First-principles data

Mo12IrNiAl2 (Pmm2); r2SCAN; unit-cell parameter a 4.923 Å; length of lattice vector b 4.931 Å; c lattice constant 9.891 Å
Mg2SiO4 (No. 164), palladium dopant on a magnesium site (site 1 of 2), 1 of 8 replaced; PBEsol; net μ_spin per cell 2 Bohr magnetons; maximum local spin moment 1.368 Bohr magnetons
NbRh, (101) film, about 11 Å thick, with Ta for the outermost Nb; PBEsol; density of states N(E) averaged over approximately EF ± 0.2 eV 0.658 states/eV per atom
orthorhombic MnAl6, chromium dopant on a manganese site, 1 of 4 replaced; HSE06 (remark: doubtful: it includes the strain energy of another functional's geometry); substitution energy E_sub -0.13 eV
L12 NbRu3; r²SCAN+D3(BJ); V/N 14.3 Å³/atom
MgCuSnS4 (No. 74), antimony dopant on a magnesium site, 1 of 4 replaced; WC (remark: doubtful: it includes the strain energy of another functional's geometry); substitution energy E_sub 0.96 eV
Zr2TiAl3 (No. 194), neutral vacant titanium site, vs. pure elements, 36 atoms/cell; r2SCAN; defect formation enthalpy ΔHf 1.33 eV
SrPdF5 (No. 15), iridium dopant on a palladium site, 1 of 4 replaced; PBEsol; net μ_spin per cell 1 Bohr magnetons; maximum local spin moment 0.419 Bohr magnetons
HfTiPd4Al2 (No. 187), (11-20) surface plane, 4.2 Å thin film; HISS (remark: doubtful: it includes the strain energy of another functional's geometry); surface formation energy 1.87 J m⁻²
Sc8Ni6InSn (P2/m); MACE-MPA-0 (machine-learned potential) (remark: doubtful: the cell and its end members may not have kept one structure); ΔE_mix vs. R-3m Sc4Ni3In and R-3m Sc4Ni3Sn -0.210 meV atom⁻¹
InAl2As3 (Pmn21), (100) surface, 6.2 Å film; r2SCAN; surface formation energy 0.78 J m⁻²
Nb2MoCo (No. 225); PBEsol; incompressibility 217 GPa